Simulation summary

MgYAlGe2 (P3m1), Cu substituting for Ge (next to 1 Al, 3 Mg and 3 Y), 1 in 12 / WC / mean density of states in a window of roughly ±0.4 eV centred on EF 0.273 states/eV per atom
Ni6GaAl5 (Cmmm) / PBEsol / mean density of states in a window of roughly ±0.4 eV centred on EF 0.453 states/eV per atom